{"compound": "BaPd2Sn", "space_group": "R-3m", "method": "PBEsol", "softest optical mode frequency at q = 0 (negative if unstable) [cm^-1]": 54.90}
{"compound": "rhombohedral ordered ZnGa1.5Al0.5O4", "space_group": "R-3m", "system": "biaxially strained by +3% in the (0001) plane", "method": "r²SCAN", "softest optical mode frequency at q = 0 (negative if unstable) [cm^-1]": 139.6, "average electronic part of the relative permittivity": 3.775, "zero-frequency electronic refractive index (directional average)": 1.943, "birefringence (ne − no)": -0.053}